r2SCAN meta-GGA predicts that a neutral Cd vacancy (site 2 of 4) in Cd4S3Se [Pm] (32-atom cell, from the pure elements) has a formation energy of 4.6 eV.

HSE06+D3 predicts that Hg6AsP3Cl4 [P1] has a volume of 28 Å³ per atom.